DFT results

formula	space group	functional	net magnetization [Bohr magnetons per atom]
Se₃Y₂	Pnma	r²SCAN+rVV10	0.0